We ran G0W0@r2SCAN + r2SCAN relaxation energies on Mo on Ti's site in rhombohedral BaTiO3 (R3m) (remark: less sure for a partly filled d or f shell; a charge may not be stable; the host's gap is unsure; not converged with the cell's size; not checked against measurements) and found that its (+2/+1) CTL above the VBM is 2.77 eV. When Mn segregated to the coincidence interface between Mo(110) and N-terminated wurtzite AlN(000-1) (energetically preferred site, 0.84 nm² of interface per solute atom, 6:5 surface cells matched at 19.5°, mismatch strain of 1.4% and -0.6% taken up by AlN) is calculated with DFT-r2SCAN (remark: an idealized interface, with no sites tried inside the AlN), the closest Mn-N separation at the solute atom is 2.37 Å, the closest Mn-Mo separation at the solute atom is 2.68 Å, the closest Mn-Al separation at the solute atom is 2.76 Å, the net atomic charge of the Mn solute (Bader) is 0.51 e, the Hirshfeld spin moment of the Mn solute is 3.62 μB and the V_Voronoi of the Mn solute is 15.0 Å^3. We ran PW6B95-D3(BJ)//ωB97X-D3(BJ) on the gas-phase reaction YCl3 + N2H4 → Y(NH2NH)Cl2 + HCl (remark: the same calculation in ωB97M-V missed its lab check on transition metals' reaction enthalpies) and found that its heat of reaction ΔH at 298 K is 46.8 kJ mol⁻¹. We ran RPBE//r2SCAN+rVV10 on the reaction Co* + Cl* + HNMe2(g) → Co(NMe2)* + HCl(g) at the added Co atom (originally bonded to 4 Cl) on (10-14) surface of CoCl2 with one extra CoCl2 unit (in-plane supercell area: 1.49 nm2) (remark: not checked against measurements; its electronic state is in doubt) and found that its ligand uptake energy (negative = exothermic) is 0.59 eV. When polar orthorhombic (Pca21) ZrO2 with Ce on 6.25% of the cation sites ((111) film at +1% biaxial strain, one quasi-random Zr30Ce2O64 cell, uniform polarization reversal with the polar and spacer layers swapping roles) is calculated with HSE06 on r2SCAN+rVV10 geometries (remark: not checked against measurements), the ferroelectric switching energy barrier is 28.0 meV per formula unit. We ran r2SCAN with half a core hole on an O atom (neighbours Ga at 1.83 Å (which has 4 O), Ga at 1.90 Å (5 O), Zn at 1.92 Å (4 O)) in In-Ga-Zn oxide (amorphous, 1:2:1 metal atomic ratio) (pristine, quenched model 5, 1 eV broadening, energies calibrated against the measured ZnO peak) (remark: not checked against measurements; a learned potential made the glass) and found that its O K-edge absorption intensity at the top of peak 1 of 2 (as a cross section) is 1.28 Mb and its σ_peak (O K-edge, 2nd of 2 peaks) is 0.52 Mb. We ran DFT-r2SCAN on the 13 O atoms (those within 4 Å of the defect) at an O vacancy holding one H (charge +1; as H on metal; the missing O was bonded to 1 In and 3 Zn; nearest metals Zn at 1.7 Å, In at 1.9 Å, Zn at 2.2 Å, Zn at 2.7 Å and In at 3.3 Å) in amorphous In-Zn oxide (In:Zn = 1:2) (remark: not checked against measurements; a learned potential made the glass; without the cell's charged background, about 0.2 eV higher per unit of positive charge) and found that its initial-state contribution to the mean oxygen 1s binding-energy shift from the same atoms in the absence of the defect is 0.08 eV. We ran ωB97M(2) with measured sublimation enthalpies and rev-vdW-DF2's formation energy of the solid on the reaction 3 NiCp(NO)(g) + AlCl3(g) → Ni3Al(s) + 6 C2H2(g) + 3 CO(g) + 3/2 N2(g) + 3 HCl(g) (remark: the same calculation in ωB97M-V missed its lab check) and found that its reaction enthalpy ΔH at T = 298 K is 9.35 eV. When an O atom (bonded to 4 Zn; 2.82 Å from the defect) at an O vacancy holding two H (charge +2; as one H on metal and a hydroxyl; the missing O was bonded to 4 Zn; nearest metals Zn at 1.7 Å, Zn at 2.0 Å, Zn at 2.2 Å, Zn at 2.6 Å and In at 3.1 Å) in amorphous In-Zn oxide (In:Zn = 1:5) is calculated with LAK on r2SCAN geometries (remark: such values missed their lab check; a learned potential made the glass; includes a lasting rearrangement of the glass), the ¹⁷O quadrupolar coupling constant C_Q is -2.42 MHz. When an ordered monolayer of the phosphonic acid C11H25O4P (R-PO(OH)2 → RPO3H* + ½ H2, R = 11-hydroxyundecyl) on bare TiN(100) (3.74 molecules per nm², 1 per cell) is calculated with optB88-vdW on rev-vdW-DF2 geometries (remark: not checked against measurements; noisy by about 0.05 eV), the work function of the surface without the monolayer is 3.20 eV. We ran r2SCAN with HSE06 band edges on gallium-site silicon (SiGa) in cubic ordered Ga0.875Al0.125As (F-43m) (alloy with ordered site occupancy, 4a crystallographic site with 4 adjacent arsenic atoms, 2.46 Å away on average, μi set to the energy per atom of each pure element) (remark: not checked against measurements) and found that its formation energy with the Fermi level at midgap is 1.01 eV and its favoured charge state with the Fermi energy at the middle of the band gap is 1 e. We ran RPBE//r2SCAN+rVV10 on the reaction BH3(g) → BH2* + H* (dissociative adsorption) at two top atoms that face each other across a trough (bare Si and bare Si) on otherwise H-passivated Si(110) surface (1.25 nm² simulation cell) (remark: not checked against measurements) and found that its E_rxn (product vs. separated reactants) is -1.80 eV. We ran DFT-HSE06 on interstitial Si in Zn4SeS3 (P-43m) (an ordered alloy) (remark: the guest may have taken a host atom's site) and found that its d_min(Si–S), q = +4 is 2.15 Å and its d_min(Si–S), q = -2 is 2.18 Å. When Zr(CH2) on the Al-terminated (110) surface of D0₂₃ ZrAl3 is calculated with RPBE//rev-vdW-DF2 (remark: the same calculation in rev-vdW-DF2 missed its lab check), the formation energy w.r.t. Zr(s) + CH4(g) + H2(g) is 1.11 eV. When the reaction H2O(g) → O(surface) + H2(g) on initially bare ZrN(100), after adsorbing 28.6 O per nm² (0.84 nm² cell) is calculated with r2SCAN+rVV10 (remark: not checked against measurements; a rebuilt layer, which a real surface needn't reach; its electronic state is in doubt; the slab may be too thin), the coverage-averaged reaction energy, 0 → this coverage is -0.89 eV. When oxygen-site chlorine complexed with aluminum-site yttrium (ClO–YAl) in α-aluminum(III) oxide (R-3c) (energetically preferred configuration in each charge state) is calculated with DD-r2SCAN (remark: not checked against measurements), the defect relaxation volume in charge state +1 at EF = E_VBM is 22.8 Å^3, the relaxation volume for q = +1, EF at the CBM is 30.8 Å^3, the change in formation energy per unit tensile biaxial strain in the (001) plane for charge state +1 with the Fermi level at the valence band maximum is -681 meV/%, the lowest slope of formation energy vs. tensile strain among defect orientations, uniaxial stress along [100], charge +1, Fermi level at the valence band maximum is -265 meV/% and the max. dE_f/dε over orientations (uniaxial stress ∥ [100], tensile ε > 0, q = +1, EF = E_VBM) is -214 meV/%. When an added Rh atom in a-ZrSiO4 (0 charge state, average over supercells) is calculated with HSE06 on r2SCAN geometries (remark: not checked against measurements; a learned potential made the glass), the Em for migration 10 Å away from the lowest-energy site is 1.39 eV. We ran HSE06 on r2SCAN geometries on an O atom (bonded to 2 Ga and 1 Zn; 3.01 Å from the defect) at interstitial H (charge -1; as H on metal; nearest metals Zn at 1.6 Å, Zn at 1.7 Å, Zn at 2.8 Å, Ga at 3.0 Å and Zn at 3.1 Å) in non-crystalline Ga-Zn oxide of metal composition Ga:Zn = 2:1 (remark: such values missed their lab check; a learned potential made the glass; usually not the lowest form at this charge) and found that its ¹⁷O quadrupolar coupling constant C_Q is 4.80 MHz. We ran r2SCAN+rVV10 on rescaled r2SCAN geometries on a chlorine interstitial defect (Cl_i) in trigonal Al3Ni2 (P-3m1) (another low-energy site, Cl takes the site of one Ni and kicks it out, Cl with 4 Al neighbors and 0.69 Å from the nearest ideal Ni site, host Ni off-lattice) (remark: not checked against measurements; the lowest interstitial has a host atom off its site, which may take a high barrier to reach) and found that its relative energy above the r2SCAN lowest-energy site, where Cl has 4 Al nearest neighbors and host Ni atoms are relaxed off their lattice sites, no ZPE is 0.01 eV. When the band of the C-C stretch of CH bonded to two C and Ru (the 3rd highest in wavenumber of 4 such; one mode per cell) at the reacting site after the step RuCp2 → Ru(C5H5)* + C5H5* on Ru(0001)-(2×2)-O (hcp hollow, 1/4 ML) (slab model with a cell area of 1.0 nm²) is calculated with DFT-PBEsol (remark: not checked against measurements; the product may have lower forms), the IR band intensity per simulation cell (electric field along the surface normal) is 6.5 km/mol. When Ti diffusion along the Σ5 (210)[001] symmetric tilt grain boundary in bcc W is calculated with DFT-PBEsol (remark: the same calculation in r2SCAN missed its lab check), the relative energy of substitutional Ti, referenced to the most stable Ti state there is 0.00 eV, the ΔE(Ti_W–V_W) vs. the lowest-energy Ti configuration there is 0.37 eV and the ΔE_int for Ti (interstitial or interstitialcy, relative to the most stable Ti state there) is 2.45 eV. When interstitial F next to a vacancy of Cu in CuAl2 (I4/mcm) is calculated with DFT-PBEsol (remark: not checked against measurements; only metastable, as the same atoms are lower as a pair), the formation energy above that of the most favorable F site, at the Cu-rich extreme where the formation energy of a native defect falls to zero is 1.50 eV, the formation energy above that of the most favorable F site, at the Al-rich extreme where the formation energy of a native defect falls to zero is 0.61 eV and the relative formation energy of F (most stable site = 0) at chemical potentials midway between the two limits is 1.06 eV. When crystalline InGaZnO4 (R3m) containing 7.7×10²⁰ cm⁻³ of substitutional Tl on 6.25% of the Zn positions (Ga and Zn on separate crystal planes, periodically arranged neutral dopants, cell fixed to the undoped r2SCAN one, spin-orbit interaction omitted) is calculated with LAK on r2SCAN geometries (remark: the same calculation in HSE06 missed its lab check; the Fermi level is uncertain), the EF − E_VBM is 2.654 eV and the increase in the optical absorption threshold energy is 0.684 eV. We ran rev-vdW-DF2 on the band of the skeletal bend at C bonded to three C and N (mixed with the skeletal bend at Mo bonded to four N; rock of CH3 bonded to C; one mode per cell) at the reacting site after the step N-H* + Mo(NtBu)2(NMe2)2 → N-Mo(NtBu)2(NMe2)* + HNMe2 on (0001)-oriented β-Si3N4 with 6.0 NH2 and 6.0 NH surface species per nm² (slab model with a cell area of 1.5 nm²) (remark: not checked against measurements; the product may have lower forms) and found that its IR band intensity per simulation cell (electric field along the surface normal) is 0.5 km/mol.